WC predicts that AgBiBa₆N₂ (silver bismuth barium nitride) in P6̄m2 has a volume of 32 Å³/atom.

PBEsol predicts that a neutral O monovacancy (V(O)) (next to 3 Al) in In₂GaAlO₆ (indium gallium aluminum oxide) in P6̄m2 (cell size N_atoms = 30) has a theoretical widest gap near the Fermi level of 0.812 eV and a theoretical gap between filled and empty levels of 0.092 eV.

r²SCAN+D3(BJ) predicts that a (110) slab of zinc-blende boron monophosphide (6.4 Å slab) has an ionization energy of 6.0 eV.

PBEsol gives the (010) surface of CoNiGeSi in Pmc21 (17.5 Å film) a density of states within about 0.2 eV of the Fermi level of 0.359 states/eV per atom.